DFT results

Within ωB97M-V//PBE0-D3(BJ), the gas-phase reaction Al(CH3CH(CH2)CH3)2(MeCp) → Al(CH3CH(CH2)CH3)2 + MeCp (remark: not checked against measurements) is found to have a ΔH_298K of reaction of 347.0 kJ/mol.

the electron-induced dipolar dissociation of gaseous Al(NH2)2 into Al(NH2)⁺ and NH2⁻ was studied in B2GP-PLYP-D3(BJ)//ωB97X-D3(BJ) (remark: not checked against measurements), where its thermochemical threshold at 0 K equals 10.36 eV.

Within r2SCAN+rVV10, OH-covered m-HfO2(001) with 7.6 nm⁻² bridge-bonded OH, after one-for-one F-for-OH exchange of 3.8 OH nm⁻² (1.05 nm² cell) is found to have a Q_Bader (mean, before modification) of surface Hf that ends up bonded to 1 added F of 2.71 e, a Q_Bader (mean, after modification) of surface Hf bonded to 1 added F of 2.72 e, an initial mean bond distance to back-bonded O neighbors, intact bonds, for surface Hf that takes up 1 added F of 2.123 Å and an average backbond length to O after the modification for surface Hf bound to 1 of the added F (intact backbonds only) of 2.121 Å.

Within ωB97M-V//ωB97X-D3(BJ), the gas-phase dissociative ionization e⁻ + Ru(dmpd)2 → Ru(dmpd)⁺ + dmpd + 2 e⁻ (dmpd: 2,4-dimethylpentadienyl) (remark: not checked against measurements) is found to have a thermochemical threshold at 0 K of 10.32 eV.

Within r2SCAN (VASP), Pb on Si's site at the coherent twin boundary on (111) in Si in Fd-3m (charge 0) (remark: not checked against measurements) is found to have a ΔE_seg (site adjacent to the fault plane, nearest position, negative = segregation favored) of -0.077 eV and a Δγ per 1% of sites (dilute random solution estimate) of -0.6 mJ/m².

Within DFT-r2SCAN, an O atom (neighbours In at 2.08 Å (which has 5 O), Zn at 2.10 Å (5 O), In at 2.13 Å (5 O); 2.58 Å from the defect) at an O vacancy (charge +1; the missing O was bonded to 2 In, 1 Ga and 1 Zn; nearest metals Zn at 1.8 Å, In at 2.0 Å, Ga at 2.1 Å, In at 3.1 Å and Ga at 3.6 Å) in non-crystalline InGaZnO4 formed by cooling at 3 kelvin per picosecond (remark: a learned potential made the glass; it may ionize in a larger cell; this form is never the stable one in HSE06) is found to have a s-orbital spin population in the atom's PAW sphere of 0.004 electrons and an α minus β p-electron population in the atom's PAW sphere of 0.056 electrons.

A Cl atom (in Cl3Ta; bonded to Ta, and to Ni of the surface; one of 2 alike) of reacted TaCl5 (split into Cl3Ta (on Ni and Si) and 2 × Cl (on Si)) on bare Pnma-NiSi(010) (shortest cell edge along b) (coverage 0.89 per nm²) was studied in r2SCAN ΔSCF on r2SCAN+rVV10 geometries (remark: its lab check passed, but had no case like this; the thin slab distorts; the surface is metastable, as it has a lower form; other products may be lower), where its binding energy of the Cl 2p3/2 photoemission line (zero at the Fermi level, calibrated using one measured line) equals 199.24 eV.

Within scalar-relativistic Hartree-Fock, an isolated system of one neutral helium atom and one neutral argon atom (lowest electronic state found, relative to the separate atoms) (remark: the same calculation in r2SCAN missed its lab check on noble gases' repulsion below 80 eV) is found to have a pair interaction energy at an interatomic distance of 2 Å of 0.712 eV, a pair interaction energy at an interatomic distance of 2.2 Å of 0.339 eV, a pair interaction energy at an interatomic distance of 2.4 Å of 0.159 eV, a pair interaction energy at an interatomic distance of 2.6 Å of 0.074 eV and a pair interaction energy at an interatomic distance of 2.8 Å of 0.034 eV.

Within r2SCAN-D4//rev-vdW-DF2, solid Ru(C5H4I)(C5H5) (C5H4I has SMILES Ic1cc[cH-]c1) (molecular crystal, space group Pc, 4 formula units per primitive cell, hypothetical packing copied from the Fe analogue) (remark: the same calculation in rev-vdW-DF2 missed its lab check on differences between like compounds) is found to have a static energy of sublimation ΔE_sub, phonons and molecular vibrations excluded of 87.2 kJ/mol, a sublimation enthalpy at 298 K from the static energy with a −2RT correction of 82.2 kJ/mol and a van der Waals (D4) contribution to the static-lattice sublimation energy of 54.6 kJ/mol.

A Cl atom (bonded to Zr, and to Ir of the surface; one of 2 alike) of intact adsorbed ZrCl4 on O-covered Ir(111) (0.25 ML, fcc sites, 2×2) (coverage 0.98 per nm²) was studied in r2SCAN ΔSCF on r2SCAN+rVV10 geometries (remark: not checked against measurements), where its Cl 2p3/2 core-level shift (CLS) from Cl bound to Zr in gas-phase ZrCl4 after conversion to the vacuum scale by adding the adsorbate-free surface's work function equals -2.07 eV, its Cl 2p3/2 initial-state shift vs. Zr-bound Cl in ZrCl4(g), adsorbate-free surface work function added equals 0.48 eV and its electronic relaxation part of the work-function-corrected chlorine 2p3/2 XPS shift vs. Cl attached to Zr in ZrCl4 vapour (Φ of the adsorbate-free surface added) equals -2.55 eV.

Within ωB97M-V//PBE0-D3(BJ), the gas-phase reaction Si(CH3)3(OC(CF3)(CHC(CF3)(O))) → Si(CH3)2(OC(CF3)(CHC(CF3)(O))) + CH3 is found to have a ΔH_298K of reaction of 152.2 kJ/mol.

Si(nPr)(OMe)3 adsorbed on β-Si3N4(0001) with 6.0 F and 6.0 NH per nm² (coverage 0.67 per nm², intact) was studied in r2SCAN+rVV10 (remark: not checked against measurements), where its adsorption energy (negative if bound) equals -0.83 eV.

Within r2SCAN ΔSCF on r2SCAN+rVV10 geometries, a Cl atom (in Cl2Si; bonded to Si, and to Rh of the surface) of reacted SiH2Cl2 (split into Cl2Si (on Rh) and 2 × H (on Rh)) on bare Rh(111) (coverage 1.01 per nm²) (remark: its lab check passed, but had no case like this; other products may be lower) is found to have a binding energy of the Cl 2p3/2 photoemission line (zero at the Fermi level, calibrated using one measured line) of 198.83 eV.

the entrance-channel complex of the gas-phase HfI4 + c-(NHSiH2NHSiH2) → Hf(NHSiH2NHSiH2I)I3 reaction (singlet; second reactant: a molecular model of a silazane ring of two Si; surface modeled: silicon nitride) was studied in PW6B95-D3(BJ)//ωB97X-D3(BJ) (remark: not checked against measurements; a structure keeps a stray imaginary mode), where its H_rel (298 K, separated reactants as zero) equals -92.3 kJ/mol.

the aqueous oxidation of the Ge-S bond of GeH2(OH)-SGeH3 (a cluster model of GeS2) by Br2 (3 further explicit waters, etchant at 1 mol/L, multistep oxidation) was studied in B3LYP-D4/C-PCM (remark: this method missed its lab check; the vibrations don't confirm a saddle; B3LYP-D4 and ωB97M-V disagree, so the saddle may be misplaced), where its Gibbs free energy increase at 25 °C between the two points that define the ωB97M-V barrier equals -3.9 kJ/mol.

Within DFT (LDA), antipolar o-HfO2 (Pbca) doped with 3.12 cat.% Nb and with N on 1.56% of the anion sites (stress-free, one quasi-random Hf31NbO63N cell) (remark: not checked against measurements) is found to have a ΔE vs. Pca2_1 of -16.3 meV per formula unit.

Within DFT-r2SCAN, a single Zr vacancy at the mixed Si/Zr-terminated ZrSi(111) surface (CrB type) (ideal cut, lowest-energy termination) (remark: not checked against measurements; the path runs obliquely to this direction) is found to have a Vineyard frequency prefactor, [1-10] crossing hop of 9.6 THz and a ν_imag at the saddle point (magnitude), across [1-10] of 2.5 THz.

A surface Mo atom (bonded to 10 Mo, and to N of the adsorbate; 0.1 Å above the adsorbate-free surface's top heavy atom; one of 2 alike) beside the adsorbed product of the step SiMe3(NMe2) → SiMe3* + NMe2* on clean Mo(110) (coverage 0.89 per nm²) was studied in PBEsol ΔSCF on r2SCAN+rVV10 geometries (remark: its lab check passed, but had no case like this; the product may have lower forms), where its binding energy of the Mo 3d5/2 photoemission line (zero at the Fermi level, calibrated using one measured line) equals 227.74 eV and its Mo 3d5/2 core-level shift with respect to the substrate line equals -0.15 eV.

the second transition state in the aqueous cleavage of the Si-O bond of Si(OSiH3)2(OH)-OSiH3 (a cluster model of SiO2) by OH⁻ with N(CH3)4⁺ (3 further explicit waters, etchant at 1 mol/L, its parts already together, associative path; at this point: Si-O breaks) was studied in ωB97M-V/SMD//B3LYP-D4, where its Si-O Wiberg bond order (bond to the leaving group) equals 0.22, its IAO atomic charge at the Si centre equals 1.88 e and its IAO charge q(O) of the leaving atom equals -1.03 e.

The reaction O-[C3H9Si]* + HfCp(NMe2)3 → O-Hf(C5H5)(NMe2)2* + [C3H9Si]NMe2 (HfCp(NMe2)3 = (cyclopentadienyl)tris(dimethylamido)hafnium) at a full inhibitor layer of (dimethylamino)trimethylsilane (bound by SiMe3(NMe2) + H* → SiC3H9* + C2H7N; 2.8 per nm²), less one molecule per cell, on amorphous SiO2 with 4.1 OH/nm² (1.45 nm² cell) was studied in r2SCAN+rVV10 (remark: one patch of a glass that a learned potential made; the slab has a lower form), where its reacting Si···N separation at the transition state equals 2.08 Å, its reacting Hf···O separation at the transition state equals 3.28 Å, its reacting Si···O separation at the transition state equals 2.02 Å and its reacting Hf···N separation at the transition state equals 2.22 Å.

Within ωB97M-V//r2SCAN+rVV10, the etch step *Al + *OH + HBr(g) → *Al-Br + H2O(g) (HBr turning OH into H2O) on hydroxylated α-Al2O3(1-102), with 4.1 terminal OH and 4.1 bridging OH per nm² (1.22 nm² cell) (remark: not checked against measurements; a better way to the gas may need less; no saddle was found) is found to have a max_(i<j) (Ej − Ei) along the reaction path, including desorption of 1.52 eV.

layered hexagonal (held flat) GaN with Ca on 12.5% of the cation sites and Hf on 12.5% of the cation sites (stress-free, one quasi-random Ga36Ca6Hf6N48 cell) was studied in HSE06 on r2SCAN+rVV10 geometries (remark: not checked against measurements), where its total energy relative to the wurtzite structure equals 285.8 meV per formula unit.

Within rev-vdW-DF2, Ru in place of one Si atom 4.5 Å below the Si-terminated hexagonal MoSi2(10-11) surface (remark: this method missed its lab check on pure metals) is found to have a substitution energy of Ru for Si relative to bulk Ru and bulk Si of 2.10 eV.

Within optB86b-vdW on r2SCAN geometries, Al migration by the vacancy mechanism in Ta2N in P-31m (on Ta's site, paired with a vacancy of Ta) (remark: not checked against measurements) is found to have an Eb(solute–vacancy), with Eb > 0 for attraction of 0.11 eV.

the SiCl3 + H⁻ channel of DEA to gaseous SiHCl3 was studied in CCSD(T)//ωB97X-D3(BJ) (remark: not checked against measurements), where its thermochemical threshold at 0 K equals 3.22 eV.

free-standing 1T-PtSe2 monolayer with Os at the Pt site was studied in rev-vdW-DF2 (remark: such values missed their lab check), where its (+/0) CTL above the VBM equals 0.02 eV, its (+/0) CTL below the CBM equals 1.28 eV, its position of the +1/0 defect transition level relative to E_vac equals -5.84 eV, its (0/-) CTL above the VBM equals 0.95 eV, its (0/-) CTL below the CBM equals 0.36 eV and its position of the 0/-1 defect transition level relative to E_vac equals -4.91 eV.

Within ωB97X-D3(BJ), gaseous MoCl3Br2 (name: dibromotrichloromolybdenum) is found to have a Mo Hirshfeld charge of 0.60 e, a minimum Hirshfeld atomic charge q(Cl) of -0.18 e, a most positive Hirshfeld charge on a single Cl atom of -0.04 e, a Hirshfeld charge on each Br atom of -0.10 e, a Hirshfeld spin density on Mo of 0.82 and a lowest Hirshfeld spin population on a single Cl atom of -0.01.

Within HSE06 on r2SCAN geometries, a Ga atom (bonded to 4 O; 3.39 Å from the defect) at interstitial H (charge -1; as H on metal; nearest metals Ga at 1.5 Å, Ga at 2.8 Å, Ga at 3.1 Å, Ga at 3.3 Å and In at 3.4 Å) in amorphous In-Ga oxide (In:Ga = 1:5) (remark: such values missed their lab check; a learned potential made the glass; usually not the lowest form at this charge) is found to have a C_Q (e²qQ/h) of ⁷¹Ga of 4.6 MHz.

Nb–Cl bond scission of NbCl* to Nb* + Cl* over the Si termination of NbSi2(10-12) was studied in optB88-vdW//rev-vdW-DF2 (remark: the same calculation in rev-vdW-DF2 missed its lab check), where its Ea from the adsorbed reactant equals 1.22 eV.

EtSH adsorbed on fluorinated rutile TiO2(110), with 5.2 terminal F and 5.2 bridging F per nm² (coverage 0.87 per nm², intact) was studied in rev-vdW-DF2//r2SCAN+rVV10 (remark: not checked against measurements; depends on the slab's thickness; the surface is metastable, as it has a lower form), where its adsorption energy (negative if bound) equals -0.38 eV.

Ca1 In4 Ni1 in Cmcm (r2SCAN structure, axes a < c < b) was studied in r2SCAN+SOC + Boltzmann transport with a constant mean free path (remark: not checked against measurements), where its transverse orbital magnetoresistance Δρ/ρ at Bλ = 100 T nm (averaged over three axes) equals 3.7 %, its transverse orbital magnetoresistance Δρ/ρ at Bλ = 1000 T nm (averaged over three axes) equals 76 %, its orbital contribution to the longitudinal magnetoresistance at Bλ = 100 T nm, averaged over x, y and z equals 1.0 % and its orbital contribution to the longitudinal magnetoresistance at Bλ = 1000 T nm, averaged over x, y and z equals 15 %.

substitutional Gd on the Ga site at the 180° domain wall lying in the (10-10) plane of wurtzite GaN (the zigzag inversion boundary IDB*, charge 0, one defect per 99 Å² of wall) was studied in r2SCAN+rVV10, where its minimum Gd bond length at the lowest-energy domain-wall site equals 2.19 Å, its net atomic charge of Gd from Bader analysis, most stable site at the DW equals 1.90 e, its shortest bond distance around Gd in the more stable domain equals 2.20 Å and its Bader charge on Gd in the energetically favored domain equals 1.89 e.